Calculated properties

ScGaAl2N4 [R3m] by SOGGA → lowest optical-branch frequency at the BZ center (negative for an imaginary mode) 76.12 cm-1, relative permittivity ε_r (electronic contribution, averaged over directions) 5.748, orientationally averaged refractive index in the long-wavelength limit 2.397, linear birefringence (e-ray index minus o-ray index) -0.033
B3 BeS, (110)-plane biaxial strain: -1% by r2SCAN meta-GGA → lowest optical-branch frequency at the BZ center (negative for an imaginary mode) 561.3 cm-1, mean κ_lat (T = 300 K) 164.1 W m-1 K-1, orientation-averaged phonon thermal conductivity at room temperature for isotopically pure material 179.3 W m-1 K-1
Ba3Cr2S6 [I4/mmm, no. 139] by DFT (PBEsol) → lowest optical-branch frequency at the BZ center (negative for an imaginary mode) 45.09 cm-1
Zr2N2Se [P6_3/mmc, no. 194] by DFT (PBEsol) → lowest optical-branch frequency at the BZ center (negative for an imaginary mode) 74.31 cm-1